First-principles data

formula	symmetry	system	method	remark	fraction of the mode's kinetic energy localized on the defect's S atom	kinetic energy fraction of the mode localized on the larger contributor of the 2 Ga neighbors at 2.28 Å from the defect S	squared amplitude of the normalised mass-weighted eigenvector on a Ga atom 2.28 Å from the defect S, smaller of 2 such values	angle between the c axis and the displacement of the defect S atom [degrees]
wurtzite GaN	P63mc	S on N's site next to a vacancy of N, charge 0, Cs symmetry, local vibrational mode: the 2nd highest of 3, in a phonon gap	r2SCAN	the structure may be metastable in r2SCAN	0.77	0.10	0.09	87